Computed values

With PBEsol, we obtain for tetragonal PdVSi2 [P4/mmm] (remark: doubtful: the cell is unstable against strain in DFT) a single-crystal elastic constant C11 of 183.4 GPa, a single-crystal elastic constant C12 of 206.9 GPa, a single-crystal elastic constant C13 of 139.8 GPa, a single-crystal elastic constant C33 of 272.9 GPa and a single-crystal elastic constant C44 of 18.10 GPa.
Calculations on rhombohedral GaLuRb2Br6 [R-3] with PBEsol (remark: doubtful: the cell is unstable against strain in DFT) yield a single-crystal elastic constant C11 of 25.72 GPa, a single-crystal elastic constant C12 of 19.72 GPa, a single-crystal elastic constant C13 of 11.99 GPa, a single-crystal elastic constant C33 of 16.94 GPa and a single-crystal elastic constant C44 of -7.96 GPa.
Calculations on cubic LiCs2Sb [F-43m] with MACE-MPA-0 (machine-learned potential) (remark: doubtful: the cell is unstable against strain in DFT) yield a single-crystal elastic constant C11 of 27.12 GPa, a single-crystal elastic constant C12 of 11.72 GPa and a single-crystal elastic constant C44 of -25.55 GPa.
With PET-MAD-S 1.6 (machine-learned potential), we obtain for tetragonal Hg2Mg2Ca [I4/mmm] a single-crystal elastic constant C11 of 43.59 GPa, a single-crystal elastic constant C12 of 45.99 GPa, a single-crystal elastic constant C13 of 37.18 GPa, a single-crystal elastic constant C33 of 85.10 GPa and a single-crystal elastic constant C44 of 21.74 GPa.
With SevenNet-0 (machine-learned potential), we obtain for rhombohedral Al2Ni5 [R-3m] a single-crystal elastic constant C11 of 285.5 GPa, a single-crystal elastic constant C12 of 134.4 GPa, a single-crystal elastic constant C13 of 95.39 GPa, a single-crystal elastic constant C33 of 334.1 GPa and a single-crystal elastic constant C44 of 40.24 GPa.
With SevenNet-l3i5 (machine-learned potential), we obtain for rhombohedral Ga4NP2Bi [R3m] (remark: doubtful: it relaxed to a cell whose proportions differ from the given one's by over 8%) a single-crystal elastic constant C11 of 78.70 GPa, a single-crystal elastic constant C12 of 45.82 GPa, a single-crystal elastic constant C13 of 50.86 GPa, a single-crystal elastic constant C33 of 125.9 GPa and a single-crystal elastic constant C44 of -0.72 GPa.
With SevenNet-0 (machine-learned potential), we obtain for cubic IrPbKH6 [F-43m] a single-crystal elastic constant C11 of 48.80 GPa, a single-crystal elastic constant C12 of 22.54 GPa and a single-crystal elastic constant C44 of -37.03 GPa.
With PBEsol, we obtain for cubic NaRbO [F-43m] (remark: doubtful: the cell is unstable against strain in DFT) a single-crystal elastic constant C11 of 70.10 GPa, a single-crystal elastic constant C12 of 14.87 GPa and a single-crystal elastic constant C44 of -16.89 GPa.
With PBEsol, we obtain for trigonal ZrCd2N2 [P-3m1] (remark: doubtful: the cell is unstable against strain in DFT) a single-crystal elastic constant C11 of 278.4 GPa, a single-crystal elastic constant C12 of 88.78 GPa, a single-crystal elastic constant C13 of 70.23 GPa, a single-crystal elastic constant C33 of 226.1 GPa and a single-crystal elastic constant C44 of -24.67 GPa.
Calculations on trigonal ZnAuLaP2 [P3m1] with PET-OMat-S (machine-learned potential) (remark: doubtful: the cell is unstable against strain in DFT) yield a single-crystal elastic constant C11 of 144.8 GPa, a single-crystal elastic constant C12 of 49.30 GPa, a single-crystal elastic constant C13 of 37.75 GPa, a single-crystal elastic constant C33 of 109.9 GPa and a single-crystal elastic constant C44 of -4.80 GPa.
Calculations on SrCuP [F-43m] with PBEsol+D3(BJ) (remark: doubtful: the cell is unstable against strain in DFT) yield a single-crystal elastic constant C11 of 107.1 GPa, a single-crystal elastic constant C12 of 39.01 GPa and a single-crystal elastic constant C44 of -80.76 GPa.
Calculations on rhombohedral RhKS2 [R-3m] with PBEsol (remark: doubtful: the cell is unstable against strain in DFT) yield a single-crystal elastic constant C11 of 102.5 GPa, a single-crystal elastic constant C12 of 34.94 GPa, a single-crystal elastic constant C13 of 35.28 GPa, a single-crystal elastic constant C33 of 123.3 GPa and a single-crystal elastic constant C44 of -25.50 GPa.
Calculations on KBiHf2O6 [P4mm] with SOGGA11 yield a single-crystal elastic constant C11 of 217.3 GPa, a single-crystal elastic constant C12 of 64.49 GPa, a single-crystal elastic constant C13 of 64.65 GPa, a single-crystal elastic constant C33 of 261.7 GPa and a single-crystal elastic constant C44 of -242.4 GPa.
With PET-OMAD-S (machine-learned potential), we obtain for tetragonal Cu2NbTaLa [I-4m2] (remark: doubtful: the cell is unstable against strain in DFT) a single-crystal elastic constant C11 of 118.9 GPa, a single-crystal elastic constant C12 of 169.2 GPa, a single-crystal elastic constant C13 of 68.33 GPa, a single-crystal elastic constant C33 of 183.4 GPa and a single-crystal elastic constant C44 of 80.41 GPa.
Calculations on tetragonal Ni2PdCuGe2 [P4mm] with MACE-MPA-0 (machine-learned potential) (remark: doubtful: the cell is unstable against strain in DFT) yield a single-crystal elastic constant C11 of 142.5 GPa, a single-crystal elastic constant C12 of 125.6 GPa, a single-crystal elastic constant C13 of 101.1 GPa, a single-crystal elastic constant C33 of 189.0 GPa and a single-crystal elastic constant C44 of -42.65 GPa.
With PET-MAD-S 1.6 (machine-learned potential), we obtain for tetragonal Li2KF3 [I4/mmm] (remark: doubtful: the cell is unstable against strain in DFT) a single-crystal elastic constant C11 of 66.93 GPa, a single-crystal elastic constant C12 of 98.13 GPa, a single-crystal elastic constant C13 of 12.11 GPa, a single-crystal elastic constant C33 of 95.52 GPa and a single-crystal elastic constant C44 of 19.57 GPa.